Calculated properties

* AuPtV₆ (Pm3̄): r²SCAN unscreened plasma energy of free electrons 2.53 eV, lowest plasmon 14.22 eV, plasmonic quality −ε1/ε2 at 633 nm 0.17, sunlight absorbed by an opaque piece 35 %, daylight through a 10 nm film 13 %, mean interband ε2 from 800 to 2500 nm 56
* Ta2RhAl3 (P63/mmc): r²SCAN formation energy -0.63 eV per atom
* AgMg₃Sr (P2₁/m): r²SCAN absorption of a small sphere in water (400 to 700 nm) 20 μm²/μm³, absorption of a small sphere in water (700 to 1350 nm) 3.7 μm²/μm³
* Be₂La₂O₅ (C2/c): r²SCAN shear modulus 82.4 GPa, Young's modulus 210 GPa, Poisson ratio 0.27, density 6.07 g/cm³, hydrostatic bulk modulus 150 GPa, universal anisotropy index 0.48; vs measured: density = 6.061 g/cm³ (monoclinic, single crystal, X-ray density, X-ray diffraction)
* AlNa₃K₆Sb₄ (P6₃/mmc): r2SCAN+rVV10 shear modulus 12.2 GPa, Young's modulus 30.5 GPa, Poisson ratio 0.25, density 2.93 g/cm³, hydrostatic bulk modulus 20.0 GPa, universal anisotropy index 0.08
* Ir₆YB₅ (C2/m): r²SCAN mean Bader charge (Y) 1.88 e, mean Bader charge (Ir) -0.54 e, mean Bader charge (B) 0.27 e
* Ca2Pd3Al9 (C2/c): r²SCAN resistivity times mean free path along worst axis 67.5 ×10⁻¹⁶ Ω m²
* Sr2Ag3InSb4 (P-4m2): r2SCAN+rVV10 wavelength (dip in reflectance) 660 nm, reflectance (dip in reflectance) 39 %
* YFeRuSi2 (I-4m2): r²SCAN nearest neighbours (Fe–Si) 2.38 Å, nearest neighbours (Ru–Si) 2.38 Å, nearest neighbours (Y–Si) 3.06 Å
* MoNb₆Ta₃ (P2₁/m): r²SCAN electrons per atom (filled shells, Ta 5d) 3.9, band centre from the Fermi level (filled shells, Ta 5d) -1.69 eV, electrons per atom (filled shells, Nb 4d) 4.3, band centre from the Fermi level (filled shells, Nb 4d) -1.76 eV, electrons per atom (filled shells, Mo 4d) 5.3, band centre from the Fermi level (filled shells, Mo 4d) -1.90 eV
* ZrPd4Zn2Ga (P4/mmm): r²SCAN nearest neighbours (Pd–Ga) 2.66 Å, nearest neighbours (Pd–Zn) 2.66 Å, nearest neighbours (Zr–Pd) 2.76 Å
* In₃AuMg₁₂ (P4/mmm): r²SCAN resistivity times mean free path along worst axis 15.7 ×10⁻¹⁶ Ω m²
* Ag₅YBa₂S₆ (C2/m): r²SCAN mean Bader charge (Ag) 0.34 e, mean Bader charge (Ba) 1.49 e, mean Bader charge (Y) 2.04 e, mean Bader charge (S) -1.12 e
* In₂La₃Ba (Pm): r²SCAN shear modulus 16.9 GPa, Young's modulus 43.3 GPa, Poisson ratio 0.28, density 6.20 g/cm³, hydrostatic bulk modulus 32.0 GPa, universal anisotropy index 0.28
* ordered Cs₀.₂₅Rb₀.₅K₀.₂₅Cl (P2/m): r2SCAN+rVV10 volume 35.6 Å³ per atom
* Rh (P6₃/mmc): r²SCAN unscreened plasma energy of free electrons 8.33 eV, lowest plasmon 9.25 eV, plasmonic quality −ε1/ε2 at 633 nm 0.95, sunlight absorbed by an opaque piece 17 %, daylight through a 10 nm film 10 %, width of hyperbolic range 0.00 eV; vs measured: Rh (Fm-3m): plasma energy = 4.16 eV (from infrared Drude fit, optical)
* InNi₂GeO₆ (P1): r2SCAN+U elastic constant (C44) 82.7 GPa, elastic constant (C55) 80.5 GPa, elastic constant (C66) 94.8 GPa, elastic constant (C14) -1.7 GPa, elastic constant (C15) 10.0 GPa, elastic constant (C16) 11.0 GPa
* C₁₆H₁₃N₃S (P1̄): r2SCAN+rVV10 mean Bader charge (C) 0.14 e, mean Bader charge (H) 0.12 e, mean Bader charge (N) -1.30 e, mean Bader charge (S) 0.09 e
* TiAl₄La₄SrO₁₅ (Cmmm): r²SCAN field gradient Vzz (Sr) -0.036 ×10²¹ V/m², field gradient's asymmetry (Sr) 0.60, quadrupole coupling size (Sr) 0.266 MHz, highest NQR line (Sr) 0.043 MHz, field gradient Vzz (Ti) 1.26 ×10²¹ V/m², field gradient's asymmetry (Ti) 0.18
* K₂N₃ (Fdd2): r2SCAN+rVV10 interband ε2 (0.5 eV) 0.00, interband ε2 (0.75 eV) 0.05, interband ε2 (1 eV) 0.10, interband ε2 (1.25 eV) 0.19, interband ε2 (1.5 eV) 0.56, interband ε2 (2 eV) 2.6
* C₁₃H₁₂F₃IN₂ (P1̄): r²SCAN r2SCAN gap without the coupling 3.60 eV
* C₁₇H₁₃NO₂ (P2₁): r2SCAN+rVV10 field gradient Vzz (N) -9.25 ×10²¹ V/m², field gradient's asymmetry (N) 0.24, quadrupole coupling size (N) 4.57 MHz, highest NQR line (N) 3.70 MHz
* C₆H₁₀O₂S (Pnma): r2SCAN+rVV10 electron mass (along a) 1.1 m_e, electron mass (along c) 4.0 m_e, electron mass (along b) 5.2 m_e
* PdRb₂PoO₆ (P3̄m1): r²SCAN distance to the next valence band 0.00 eV